DFT results

| crystal | space group | system | method | remark | result |
|---|---|---|---|---|---|
| wurtzite-type AlN substituted with magnesium on 18.8% of the cation sites and compensating nitrogen vacancies on 6.25% of the nitrogen sites | - | stress-free, one quasi-random Al39Mg9N45 cell, lowest unconstrained path found for polarization reversal in 48 formula units | r2SCAN | not checked against measurements | switching barrier 67.5 meV per formula unit |
| combined attack of HF and H$_{3}$O⁺ on an AlF$_{2}$(H$_{2}$O)-NHAl(OH)$_{2}$(H$_{2}$O) cluster representing AlN with Al–N bond rupture in aqueous medium | - | 3 further explicit waters, etchant at 1 mol/L, its parts already together, a path on which the metal first binds the new group | ωB97M-V/SMD//B3LYP-D4 | this method missed its lab check; includes the metal's uptake of water; the metal may hold too few waters; forms with a further bridge, which can be much lower, were left out | Gibbs energy of the reactant complex relative to the separated reactants (25 °C) -57.3 kJ/mol; Gibbs energy of the first transition state relative to the separated reactants (Al-F forms and H transfer, 25 °C) -51.1 kJ/mol; Gibbs energy of the intermediate relative to the separated reactants (with the bond whole and a new group other than water on the metal, 25 °C) -86.0 kJ/mol; Gibbs energy of the second transition state relative to the separated reactants (Al-N breaks, 25 °C) -37.1 kJ/mol; Gibbs energy of the product complex relative to the separated reactants (25 °C) -142.8 kJ/mol |
| amorphous In-Zn oxide (In:Zn = 2:1) | - | O atom (bonded to 2 In and 2 Zn; 3.74 Å from the defect) at interstitial H (charge -1; as a hydroxyl; nearest metals Zn at 2.3 Å, Zn at 2.4 Å, Zn at 2.7 Å, In at 2.7 Å and In at 3.0 Å) | r2SCAN | such values missed their lab check; a learned potential made the glass; it may ionize in a larger cell; metals trap two of the electrons, and in HSE06 such forms are almost never as stable as charge +1 | quadrupole coupling C_Q of ¹⁷O -1.62 MHz; field-gradient asymmetry η 0.89 |
| a-Ta$_{2}$O$_{5}$ surface, OH coverage 4.7 nm⁻² | - | reaction O-Ti(NMe2)3* + H2O → O-Ti(NMe2)2(OH)* + HNMe2 (co-reactant's ligand exchange; following O-H* + Ti(NMe2)4 → O-Ti(NMe2)3* + HNMe2; the grafted Ti is bonded to two O and one OH of the surface), 1.27 nm² cell | r2SCAN+rVV10 | one patch of a glass that a learned potential made; other bonds change too | zero-point correction to the activation barrier (from the adsorbed state) -0.11 eV; zero-point correction to the transition-state energy (relative to the separated reactants) 0.00 eV; zero-point correction to the reaction energy (from the separated reactants to the separated products) 0.09 eV |
| Zn-doped rock-salt MgO (8 Zn replacing Mg in 16 formula units) | - | one quasi-random cell, stress-free, space group P1, pseudocubic axes a ≤ b ≤ c | PBEsol on r2SCAN+rVV10 geometries | not checked against measurements | mean Born effective charge of Zn along a 2.28 e; mean Born effective charge of Zn along b 2.28 e; mean Born effective charge of Zn along c 2.28 e; mean Born effective charge of Mg along a 2.06 e; mean Born effective charge of Mg along b 2.06 e; mean Born effective charge of Mg along c 2.06 e |
| P on Si's site with added H near the interface of nitrided SiO2 on the polar faces of 4H-SiC | - | 3.3 Å into the 4H-SiC from interface 1, the Si face, (0001), of 4H-SiC against nitrided SiO2 | HISS | one site in one model; shallow levels aren't counted; the passivant doesn't stay bonded at the defect; its depth differs with its charge | stable charge with the Fermi level at the VBM of 4H-SiC 2 e; stable charge with the Fermi level at the CBM of 4H-SiC 0.00 e |
| α-Al$_{2}$O$_{3}$ | R$\bar{3}$c | Ni$_{Al}$ center, charge 0, spin 1/2, about C1 symmetry, nucleus: O with 3 Al at 1.88 to 2.00 Å and 1 Ni at 1.89 Å, 1.89 Å from the atom with the most spin | HSE06 | - | isotropic ¹⁷O hyperfine coupling a 0.86 MHz; axial ¹⁷O hyperfine coupling b (A∥ = a + 2b) 5.42 MHz; quadrupole coupling eQVzz/h of ¹⁷O -4.97 MHz; field-gradient asymmetry η 0.66; net spin on the atom (in its Voronoi cell) -0.041 electrons; net s spin on the atom (in its PAW sphere) -0.001 electrons |
| gas-phase reaction of IrCl3 with (CH3)3CNH2 to form Ir((CH3)3CNH)Cl2 by proton transfer and HCl elimination | - | - | PBE0-D3(BJ)//ωB97X-D3(BJ) | the same calculation in ωB97M-V missed its lab check on activation energies; strong spin-orbit coupling is left out | activation enthalpy at 298 K (from separated reactants, singlet path) -5.7 kJ/mol |